DFT results

Calculations on rhombohedral Ta$_2$Sr$_3$O$_8$ (R$\bar{3}$m, No. 166) with r2SCAN yield a 5d orbital population per Ta atom (occupied states) of 2.6, a band center ε_5d − E$_{VBM}$ of occupied Ta states of -2.55 eV, a 2p orbital population per O atom (occupied states) of 5.0 and a band center ε_2p − E$_{VBM}$ of occupied O states of -1.47 eV.

With r2SCAN, we obtain for orthorhombic Zn$_4$Mg$_2$Y (Immm, No. 71) a CIELAB lightness of 85, a CIELAB a* of 2, a colour coordinate b* of 3 and a C*$_{ab}$ of 3.